harmonic transition-state theory on RPBE//rev-vdW-DF2 predicts that the reaction CH3CHC(C)O* → CH2CHC(C)O* + H* on Mo(321) has a log10(k<sub>f</sub>/s⁻¹) at 200 °C of 9.3, a log10(k<sub>f</sub>/s⁻¹) at 300 °C of 10.0, a log10(k<sub>f</sub>/s⁻¹) at 400 °C of 10.5 and a base-10 logarithm of the per-site reverse rate constant in s⁻¹ at 300 °C and unit coverages of 2.4.
harmonic transition-state theory on r2SCAN+rVV10//rev-vdW-DF2 gives the reaction cyclo[CH(O)CHCHCHCH]* → (Cp)* + O* on W(110) (remark: the same calculation in rev-vdW-DF2 missed its lab check on barriers) a log10(k<sub>f</sub>/s⁻¹) at 200 °C of 10.8, a log10(k<sub>f</sub>/s⁻¹) at 300 °C of 11.2, a log10(k<sub>f</sub>/s⁻¹) at 400 °C of 11.6 and a base-10 logarithm of the per-site reverse rate constant in s⁻¹ at 300 °C and unit coverages of -4.1.
harmonic transition-state theory on r2SCAN+rVV10//rev-vdW-DF2 gives the reaction NHNH* → 2 NH* on N/Ti-terminated TiN(100) (remark: the same calculation in rev-vdW-DF2 missed its lab check on barriers) a log10(k<sub>f</sub>/s⁻¹) at 200 °C of -1.6, a log10(k<sub>f</sub>/s⁻¹) at 300 °C of 1.2, a log10(k<sub>f</sub>/s⁻¹) at 400 °C of 3.2, a base-10 logarithm of the per-site reverse rate constant in s⁻¹ at 300 °C and unit coverages of -3.0 and a log10 of the reaction probability per incident gas molecule at 300 °C of 0.0.
harmonic transition-state theory on r2SCAN+rVV10//rev-vdW-DF2 predicts that the reaction of AlF* with H* forming Al* and HF* on Al/Ni-terminated NiAl(110) (remark: the same calculation in rev-vdW-DF2 missed its lab check on barriers; no saddle was found on the path) has a log10 k<sub>fwd</sub> (s⁻¹ per site, unit coverages) at 200 °C of -15.4, a log10 k<sub>fwd</sub> (s⁻¹ per site, unit coverages) at 300 °C of -10.0 and a log10 k<sub>fwd</sub> (s⁻¹ per site, unit coverages) at 400 °C of -6.3.
harmonic transition-state theory on optB88-vdW//rev-vdW-DF2 gives the reaction CN* → C* + N* on Si-terminated NiSi<sub>2</sub>(111) (remark: the same calculation in rev-vdW-DF2 missed its lab check on barriers; the surface itself rearranges; a much lower path may exist) a log10(k<sub>f</sub>/s⁻¹) at 200 °C of -17.8, a log10(k<sub>f</sub>/s⁻¹) at 300 °C of -12.7 and a log10(k<sub>f</sub>/s⁻¹) at 400 °C of -9.1.
harmonic transition-state theory on r2SCAN+rVV10//rev-vdW-DF2 predicts that the surface reaction MoO<sub>2</sub>Cl<sub>2</sub>(ads) + SiH<sub>3</sub>(ads) → MoO<sub>2</sub>Cl(ads) + SiH<sub>3</sub>Cl(ads) on Si-terminated tetragonal MoSi<sub>2</sub>(112) (remark: the same calculation in rev-vdW-DF2 missed its lab check on barriers; only an estimate, as no saddle converged) has a log10 k<sub>fwd</sub> (s⁻¹ per site, unit coverages) at 200 °C of -24.2, a log10 k<sub>fwd</sub> (s⁻¹ per site, unit coverages) at 300 °C of -17.6 and a log10 k<sub>fwd</sub> (s⁻¹ per site, unit coverages) at 400 °C of -13.0.
harmonic transition-state theory on RPBE//rev-vdW-DF2 gives the reaction Ru(CH2CHCHCH2)(PhEt)* + O* → Ru(CH2CHCHCH)(PhEt)* + OH* on Ru(0001) (PhEt: ethylbenzene) a log10 k<sub>fwd</sub> (s⁻¹ per site, unit coverages) at 200 °C of -5.1, a log10 k<sub>fwd</sub> (s⁻¹ per site, unit coverages) at 300 °C of -2.0, a log10 k<sub>fwd</sub> (s⁻¹ per site, unit coverages) at 400 °C of 0.2 and a base-10 logarithm of the per-site reverse rate constant in s⁻¹ at 300 °C and unit coverages of -6.6.
harmonic transition-state theory on r2SCAN+rVV10//rev-vdW-DF2 predicts that the surface reaction CH<sub>3</sub>C(CH<sub>2</sub>)(CH<sub>3</sub>)NH<sub>2</sub>_ads → CH<sub>3</sub>C(CH)(CH<sub>3</sub>)NH<sub>2</sub>_ads + H_ads on single-crystal Ir(111) (remark: the same calculation in rev-vdW-DF2 missed its lab check on barriers) has a log10(k<sub>f</sub>/s⁻¹) at 200 °C of 10.6, a log10(k<sub>f</sub>/s⁻¹) at 300 °C of 11.0, a log10(k<sub>f</sub>/s⁻¹) at 400 °C of 11.3 and a base-10 logarithm of the per-site reverse rate constant in s⁻¹ at 300 °C and unit coverages of 7.2.
harmonic transition-state theory on RPBE//rev-vdW-DF2 gives MoF<sub>2</sub>* → MoF* + F* on the Si-terminated Mo<sub>3</sub>Si(110) surface a log10(k<sub>f</sub>/s⁻¹) at 200 °C of 11.5, a log10(k<sub>f</sub>/s⁻¹) at 300 °C of 11.6, a log10(k<sub>f</sub>/s⁻¹) at 400 °C of 11.8 and a base-10 logarithm of the per-site reverse rate constant in s⁻¹ at 300 °C and unit coverages of 6.9.
harmonic transition-state theory on rev-vdW-DF2 predicts that the reaction SiCl* → Cl* + Si* on Si-terminated IrSi(011) (axes b < a < c) (remark: this method missed its lab check on barriers; the saddle is mainly another motion than the bond's breaking) has a log10(k<sub>f</sub>/s⁻¹) at 200 °C of 8.2, a log10(k<sub>f</sub>/s⁻¹) at 300 °C of 9.0, a log10(k<sub>f</sub>/s⁻¹) at 400 °C of 9.5 and a base-10 logarithm of the per-site reverse rate constant in s⁻¹ at 300 °C and unit coverages of 7.0.
harmonic transition-state theory on rev-vdW-DF2 predicts that the reaction chain-C6* → CCCC* + C2* on Si-terminated tetragonal WSi2(112) (chain-C6: a chain of bare carbon atoms) (remark: this method missed its lab check on barriers) has a log10(k<sub>f</sub>/s⁻¹) at 200 °C of -10.3, a log10(k<sub>f</sub>/s⁻¹) at 300 °C of -6.0, a log10(k<sub>f</sub>/s⁻¹) at 400 °C of -2.9 and a base-10 logarithm of the per-site reverse rate constant in s⁻¹ at 300 °C and unit coverages of 4.5.
harmonic transition-state theory on r2SCAN+rVV10//rev-vdW-DF2 predicts that the step from Si<sub>3</sub>H<sub>8</sub>* + F* to SiH<sub>3</sub>SiH<sub>2</sub>SiH<sub>2</sub>* + HF* on the C49-TiSi<sub>2</sub>(021) slab terminated by silicon (axes chosen so that b > c > a) (remark: the same calculation in rev-vdW-DF2 missed its lab check on barriers; an adsorbate has partly split; the surface itself rearranges; a lower path, on which other bonds change too, may exist; a much lower path may exist) has a log10 k<sub>fwd</sub> (s⁻¹ per site, unit coverages) at 200 °C of -13.0, a log10 k<sub>fwd</sub> (s⁻¹ per site, unit coverages) at 300 °C of -8.4 and a log10 k<sub>fwd</sub> (s⁻¹ per site, unit coverages) at 400 °C of -5.1.
harmonic transition-state theory on optB88-vdW//rev-vdW-DF2 predicts that chain-C6(ad) → CCCCC(ad) + C(ad) on the Si termination of NbSi<sub>2</sub>(10-12) (chain-C6: a chain of bare carbon atoms) (remark: the same calculation in rev-vdW-DF2 missed its lab check on barriers; the surface itself rearranges) has a log10(k<sub>f</sub>/s⁻¹) at 200 °C of -8.0, a log10(k<sub>f</sub>/s⁻¹) at 300 °C of -4.2, a log10(k<sub>f</sub>/s⁻¹) at 400 °C of -1.5 and a base-10 logarithm of the per-site reverse rate constant in s⁻¹ at 300 °C and unit coverages of 1.0.
harmonic transition-state theory on r2SCAN+rVV10//rev-vdW-DF2 gives the step from cyclo[C(CHCH)CHCHCHCH]* and O* (initial state) to cyclo[C(CHC)CHCHCHCH]* and OH* (final state) on the Rh(111) facet (remark: the same calculation in rev-vdW-DF2 missed its lab check on barriers; the slab's lower magnetic state isn't used) a log10 k<sub>fwd</sub> (s⁻¹ per site, unit coverages) at 200 °C of -0.2, a log10 k<sub>fwd</sub> (s⁻¹ per site, unit coverages) at 300 °C of 2.2, a log10 k<sub>fwd</sub> (s⁻¹ per site, unit coverages) at 400 °C of 3.9 and a base-10 logarithm of the per-site reverse rate constant in s⁻¹ at 300 °C and unit coverages of 3.7.
harmonic transition-state theory on r2SCAN+rVV10//rev-vdW-DF2 gives the step in which adsorbed CH<sub>2</sub>CH and adsorbed O react to give adsorbed CH<sub>2</sub>C and adsorbed OH on Cu(111) (remark: the same calculation in rev-vdW-DF2 missed its lab check on barriers) a log10 k<sub>fwd</sub> (s⁻¹ per site, unit coverages) at 200 °C of 3.5, a log10 k<sub>fwd</sub> (s⁻¹ per site, unit coverages) at 300 °C of 5.2, a log10 k<sub>fwd</sub> (s⁻¹ per site, unit coverages) at 400 °C of 6.4 and a base-10 logarithm of the per-site reverse rate constant in s⁻¹ at 300 °C and unit coverages of 2.4.
harmonic transition-state theory on r2SCAN+rVV10//rev-vdW-DF2 gives CH<sub>2</sub>CCHCCH<sub>2</sub>(a) → CH<sub>2</sub>CCHCCH(a) + H(a) on NiSi(111)-Ni/Si (remark: the same calculation in rev-vdW-DF2 missed its lab check on barriers; the surface itself rearranges) a log10(k<sub>f</sub>/s⁻¹) at 200 °C of 0.3, a log10(k<sub>f</sub>/s⁻¹) at 300 °C of 2.5, a log10(k<sub>f</sub>/s⁻¹) at 400 °C of 4.0 and a base-10 logarithm of the per-site reverse rate constant in s⁻¹ at 300 °C and unit coverages of -0.8.
harmonic transition-state theory on r2SCAN+rVV10//rev-vdW-DF2 gives the decomposition of surface-bound CCCCC to surface-bound CCC and C2 on silicon-terminated CoSi<sub>2</sub>(111) (remark: the same calculation in rev-vdW-DF2 missed its lab check on barriers; the surface itself rearranges) a log10(k<sub>f</sub>/s⁻¹) at 200 °C of -3.9, a log10(k<sub>f</sub>/s⁻¹) at 300 °C of -0.8, a log10(k<sub>f</sub>/s⁻¹) at 400 °C of 1.3 and a base-10 logarithm of the per-site reverse rate constant in s⁻¹ at 300 °C and unit coverages of 4.1.
harmonic transition-state theory on optB88-vdW//rev-vdW-DF2 gives the surface reaction CH<sub>2</sub>C(CH<sub>2</sub>)OH_ads → CH<sub>2</sub>C(CH)OH_ads + H_ads on single-crystal Ni(111) (remark: the same calculation in rev-vdW-DF2 missed its lab check on barriers) a log10(k<sub>f</sub>/s⁻¹) at 200 °C of 8.1, a log10(k<sub>f</sub>/s⁻¹) at 300 °C of 9.0, a log10(k<sub>f</sub>/s⁻¹) at 400 °C of 9.6 and a base-10 logarithm of the per-site reverse rate constant in s⁻¹ at 300 °C and unit coverages of 7.9.
harmonic transition-state theory on RPBE//rev-vdW-DF2 predicts that the surface reaction RhI* → Rh* + I* on the Si-terminated MnP-type RhSi(011) surface (axes b < a < c) has a log10(k<sub>f</sub>/s⁻¹) at 200 °C of 6.6, a log10(k<sub>f</sub>/s⁻¹) at 300 °C of 7.8, a log10(k<sub>f</sub>/s⁻¹) at 400 °C of 8.7 and a base-10 logarithm of the per-site reverse rate constant in s⁻¹ at 300 °C and unit coverages of 13.1.
harmonic transition-state theory on RPBE//rev-vdW-DF2 gives the reaction Ti(C6H6)2* → Ti(cyclo[CCHCHCHCHCH])(C6H6)* + H* on Al-terminated γ-TiAl(110) (remark: may include the slab's own magnetism; the barrier may be too low, as DFT didn't follow the whole path; the reactant is unbound in this method, so this means little) a log10(k<sub>f</sub>/s⁻¹) at 200 °C of 4.3, a log10(k<sub>f</sub>/s⁻¹) at 300 °C of 5.7 and a log10(k<sub>f</sub>/s⁻¹) at 400 °C of 6.6.
harmonic transition-state theory on r2SCAN+rVV10//rev-vdW-DF2 predicts that cleavage of Pt(CH<sub>3</sub>)<sub>2</sub>(CO)<sub>2</sub>* into Pt(CH<sub>3</sub>)(CO)<sub>2</sub>* and CH<sub>3</sub>* on PtSi(011) terminated by Si (axis convention b < a < c) (remark: the same calculation in rev-vdW-DF2 missed its lab check on barriers; it probably has a faster way to split) has a log10(k<sub>f</sub>/s⁻¹) at 200 °C of 9.5, a log10(k<sub>f</sub>/s⁻¹) at 300 °C of 9.9, a log10(k<sub>f</sub>/s⁻¹) at 400 °C of 10.3, a base-10 logarithm of the per-site reverse rate constant in s⁻¹ at 300 °C and unit coverages of -4.7 and a log10 of the reaction probability per incident gas molecule at 300 °C of 0.0.
harmonic transition-state theory on optB88-vdW//rev-vdW-DF2 predicts that HCl_ads + O_ads -> OH_ads + Cl_ads on RuAl(100) (Al-terminated) (remark: the same calculation in rev-vdW-DF2 missed its lab check on barriers) has a log10 k<sub>fwd</sub> (s⁻¹ per site, unit coverages) at 200 °C of 11.9, a log10 k<sub>fwd</sub> (s⁻¹ per site, unit coverages) at 300 °C of 12.1, a log10 k<sub>fwd</sub> (s⁻¹ per site, unit coverages) at 400 °C of 12.3 and a base-10 logarithm of the per-site reverse rate constant in s⁻¹ at 300 °C and unit coverages of -2.7.
harmonic transition-state theory on RPBE//rev-vdW-DF2 predicts that the surface reaction C<sub>2</sub>H<sub>4</sub>_ads → CH<sub>2</sub>CH_ads + H_ads on single-crystal Co(0001) has a log10(k<sub>f</sub>/s⁻¹) at 200 °C of 7.0, a log10(k<sub>f</sub>/s⁻¹) at 300 °C of 8.0, a log10(k<sub>f</sub>/s⁻¹) at 400 °C of 8.8, a base-10 logarithm of the per-site reverse rate constant in s⁻¹ at 300 °C and unit coverages of 8.5 and a log10 of the reaction probability per incident gas molecule at 300 °C of -6.3.
harmonic transition-state theory on RPBE//rev-vdW-DF2 gives MoOBr<sub>3</sub>* dissociation to MoBr<sub>3</sub>* and O* on the Mo/N termination of β-Mo<sub>2</sub>N(001) (remark: a much lower path may exist; a reactant or product has no intact minimum) a log10(k<sub>f</sub>/s⁻¹) at 200 °C of -4.1, a log10(k<sub>f</sub>/s⁻¹) at 300 °C of -1.1 and a log10(k<sub>f</sub>/s⁻¹) at 400 °C of 1.1.
harmonic transition-state theory on r2SCAN+rVV10//rev-vdW-DF2 predicts that the splitting of surface-bound SiO into adsorbed oxygen and silicon atoms on Al/Ir-terminated IrAl(110) (remark: the same calculation in rev-vdW-DF2 missed its lab check on barriers; a pose that displaces a surface atom is lower; only an estimate, as no saddle converged) has a log10(k<sub>f</sub>/s⁻¹) at 200 °C of 6.3, a log10(k<sub>f</sub>/s⁻¹) at 300 °C of 7.3 and a log10(k<sub>f</sub>/s⁻¹) at 400 °C of 8.0.
harmonic transition-state theory on rev-vdW-DF2 gives the elementary step cyclo[CH(CH<sub>2</sub>CH<sub>3</sub>)CH<sub>2</sub>CH<sub>2</sub>CH<sub>2</sub>CH<sub>2</sub>]* → cyclo[C(CH<sub>2</sub>CH<sub>3</sub>)CH<sub>2</sub>CH<sub>2</sub>CH<sub>2</sub>CH<sub>2</sub>]* + H* on the Al/Co-terminated CoAl(110) surface (remark: this method missed its lab check on barriers) a log10(k<sub>f</sub>/s⁻¹) at 200 °C of 3.7, a log10(k<sub>f</sub>/s⁻¹) at 300 °C of 5.2, a log10(k<sub>f</sub>/s⁻¹) at 400 °C of 6.3, a base-10 logarithm of the per-site reverse rate constant in s⁻¹ at 300 °C and unit coverages of 7.7 and a log10 of the reaction probability per incident gas molecule at 300 °C of -5.6.
harmonic transition-state theory on r2SCAN+rVV10//rev-vdW-DF2 predicts that the loss of one N(CH<sub>3</sub>)<sub>2</sub> ligand from Al(N(CH<sub>3</sub>)<sub>2</sub>)2(Cp)* to give Al(N(CH<sub>3</sub>)<sub>2</sub>)(Cp)* and N(CH<sub>3</sub>)<sub>2</sub>* on the Al/Rh termination of RhAl(110) (remark: the same calculation in rev-vdW-DF2 missed its lab check on barriers) has a log10(k<sub>f</sub>/s⁻¹) at 200 °C of 3.2, a log10(k<sub>f</sub>/s⁻¹) at 300 °C of 5.3, a log10(k<sub>f</sub>/s⁻¹) at 400 °C of 6.7, a base-10 logarithm of the per-site reverse rate constant in s⁻¹ at 300 °C and unit coverages of 4.7 and a log10 of the reaction probability per incident gas molecule at 300 °C of 0.0.
harmonic transition-state theory on rev-vdW-DF2 gives the transfer of N(CH<sub>3</sub>)<sub>2</sub> from adsorbed Al(N(CH<sub>3</sub>)<sub>2</sub>)(Me-amd) onto the Al/Sc-terminated Al<sub>3</sub>Sc(111) surface to leave adsorbed Al(Me-amd) (Me-amd: N,N'-dimethylacetamidinate) (remark: this method missed its lab check on barriers) a log10(k<sub>f</sub>/s⁻¹) at 200 °C of 0.8, a log10(k<sub>f</sub>/s⁻¹) at 300 °C of 2.9, a log10(k<sub>f</sub>/s⁻¹) at 400 °C of 4.4 and a base-10 logarithm of the per-site reverse rate constant in s⁻¹ at 300 °C and unit coverages of 9.5.
harmonic transition-state theory on RPBE//rev-vdW-DF2 gives the reaction SiHI2* → SiHI* + I* on Co/Si-terminated CoSi(100) a log10(k<sub>f</sub>/s⁻¹) at 200 °C of 11.7, a log10(k<sub>f</sub>/s⁻¹) at 300 °C of 11.9 and a log10(k<sub>f</sub>/s⁻¹) at 400 °C of 12.0.
harmonic transition-state theory on optB88-vdW//rev-vdW-DF2 gives the surface reaction NH<sub>3</sub>(ads) + F(ads) → NH<sub>2</sub>(ads) + HF(ads) on N-terminated ε-TaN(10-11) (remark: the same calculation in rev-vdW-DF2 missed its lab check on barriers; the saddle has no imaginary mode on a rigid slab; a reactant or product has no intact minimum) a log10 k<sub>fwd</sub> (s⁻¹ per site, unit coverages) at 200 °C of -9.2, a log10 k<sub>fwd</sub> (s⁻¹ per site, unit coverages) at 300 °C of -5.4 and a log10 k<sub>fwd</sub> (s⁻¹ per site, unit coverages) at 400 °C of -2.8.
harmonic transition-state theory on r2SCAN+rVV10//rev-vdW-DF2 predicts that the reaction Al(CH3)(Cp)* → Al(CH3)* + (Cp)* on Al-terminated Al3Ti(110) (remark: the same calculation in rev-vdW-DF2 missed its lab check on barriers) has a log10(k<sub>f</sub>/s⁻¹) at 200 °C of 10.3, a log10(k<sub>f</sub>/s⁻¹) at 300 °C of 10.7, a log10(k<sub>f</sub>/s⁻¹) at 400 °C of 11.1 and a base-10 logarithm of the per-site reverse rate constant in s⁻¹ at 300 °C and unit coverages of 9.0.
harmonic transition-state theory on rev-vdW-DF2 predicts that the reaction COOH* → CO* + OH* on Ru/Si-terminated CsCl-type RuSi(110) (remark: this method missed its lab check on barriers) has a log10(k<sub>f</sub>/s⁻¹) at 200 °C of 10.6, a log10(k<sub>f</sub>/s⁻¹) at 300 °C of 11.1, a log10(k<sub>f</sub>/s⁻¹) at 400 °C of 11.6 and a base-10 logarithm of the per-site reverse rate constant in s⁻¹ at 300 °C and unit coverages of 1.2.